Compound  Symmetry  Case  Functional  Remark  Surface energy [J/m2]
Sn4Pt3 (0 0 1) surface  C2/m, No. 12  10.8 Å slab  HSE06  doubtful: it includes the strain energy of another functional's geometry  0.90
CdZn4S2Te3  R3m  (11-20) surface, 8.3 Å film  HISS+SOC  doubtful: it includes the strain energy of another functional's geometry  0.28
La3Rh2NiSn3  P-62m  (10-10) surface, 6.5 Å film  HSE06  doubtful: it includes the strain energy of another functional's geometry  1.09
Pt4Rh4W (1 0 0) surface  I4/mmm, No. 139  8.2 Å slab  r2SCAN  -  2.54
Ag4SiSe4 (0 1 0) surface  Cm, No. 8  4.4 Å slab  r2SCAN+D3(BJ)  doubtful: it includes the strain energy of another functional's geometry  0.58
Al2Y6N (1 1 1) surface  Fm-3m, No. 225  5.5 Å slab  r2SCAN+SOC  doubtful: it includes the strain energy of another functional's geometry  1.10
Co2RhFe (1 0 0) surface  I-4m2, No. 119  3.6 Å slab  r2SCAN+rVV10  doubtful: it includes the strain energy of another functional's geometry  2.58
Cr2Hf3N5 (1 1 0) surface  I4/mmm, No. 139  8.8 Å slab  PBEsol  -  1.43
La2ZnIn  P4/mmm  (110) surface, 8.0 Å film  PBEsol  -  0.89
In2Co (0 1 0) surface  Fddd, No. 70  9.4 Å slab  HSE06  doubtful: it includes the strain energy of another functional's geometry  -0.19
NbYAsO (1 0 0) surface  P4/nmm, No. 129  9.8 Å slab  TM  doubtful: it includes the strain energy of another functional's geometry  1.77
GaAu2CaGe (1 0 0) surface  P4/nmm, No. 129  6.4 Å slab  PBEsol  -  0.93
Ni3PtFeMn (1 1 0) surface  P4mm, No. 99  7.4 Å slab  SOGGA  doubtful: it includes the strain energy of another functional's geometry  2.40
Ir2Cu3  R-3m  (10-11) surface, 4.6 Å film  MACE-MPA-0 (machine-learned potential)  -  1.98
CrAlF6  R-3  (11-20) surface, 12.4 Å film  r2SCAN  -  1.09
CuRh3Mg4 (1 0 0) surface  I4/mmm, No. 139  6.6 Å slab  PBEsol  -  1.62
Zn4KP3 (11-20) surface  R-3m, No. 166  8.0 Å slab  MACE-MPA-0+D3(BJ) (machine-learned potential)  -  0.76
GaZn2Ir3 (0 1 0) surface  Cmmm, No. 65  12.7 Å slab  PBEsol  -  2.15
In3PSb2 (0 1 0) surface  Cm, No. 8  13.4 Å slab  HSE06  doubtful: it includes the strain energy of another functional's geometry  0.45
Sn2AgMgSr (1 0 0) surface  I-4m2, No. 119  9.2 Å slab  PBEsol  -  0.84
ZrSnS3 (0 1 0) surface  Pnma, No. 62  7.4 Å slab  LDA  doubtful: it includes the strain energy of another functional's geometry  0.63
Ir2Si (3 1 1) surface  Fm-3m, No. 225  11.8 Å slab  r2SCAN+SOC  doubtful: it includes the strain energy of another functional's geometry  2.50
V7Ge (1 0 0) surface  I4/mmm, No. 139  8.4 Å slab  vdW-DF2  doubtful: it includes the strain energy of another functional's geometry  1.84
ZnCd2S3 (1 0 0) surface  Pmn21, No. 31  8.0 Å slab  r2SCAN  -  0.45